When B substituting for Si next to Hf substituting for Si in beta-Si3N4 (defect charge -1, near-Cs geometry, strictly C1) is calculated with HSE06 at r2SCAN's lattice, the smallest bond length r(B–N) at the defect centre is 1.522 Å.